Compound & Symmetry & System & Theory & Remark & Result \\
\hline
α-quartz SiO$_2$ & - & oxygen divacancy (V$_\text{O}$–V$_\text{O}$), net spin 0 μB at charge 0 and 1 μB at charge -1, in a metastable form at charge 0 & HISS & - & ΔQ (0/-1) 3.93 amu^½ Å; largest atomic displacement between the 0 and -1 charge states 0.37 Å \\
OH-terminated m-HfO$_2$($\bar{1}$11) (terminal OH: 2.3 nm⁻², bridging OH: 2.3 nm⁻²) & - & C atom (in C8H20N2OTa; bonded to 3 H and C; C-C 1.53 Å; one of 3 alike) of the adsorbed product of the step O-Ta(NtBu)(NEt2)2* + H2O → O-Ta(NtBu)(NEt2)(OH)* + HNEt2 (earlier: Ta(NtBu)(NEt2)3 binds at O-H and loses NEt2 as HNEt2), coverage 0.76 per nm² & PBEsol ΔSCF on r²SCAN+rVV10 geometries & its lab check passed, but had no case like this; the product may have lower forms & C 1s binding energy (referenced to the vacuum level of the adsorbate-free surface, calibrated to one measured line) 289.49 eV \\
wurtzite AlN & P6$_3$mc, hexagonal & calcium at the aluminum position next to carbon at the nitrogen position (Ca$_\text{Al}$–C$_\text{N}$), charge +1, spin 1/2, about Cs symmetry, nucleus: N with 4 Al at 1.85 to 1.90 Å, 2.82 Å from the atom with the most spin, mean of 2 alike & HSE06 & this charge is never the stable one & smallest-magnitude principal value of the ¹⁴N hyperfine tensor -0.02 MHz; ¹⁴N principal hyperfine coupling constant (middle by magnitude) -0.04 MHz; largest-magnitude principal value of the ¹⁴N hyperfine tensor 10.3 MHz; core spin-polarisation contribution to the ¹⁴N Fermi contact term -3.29 MHz \\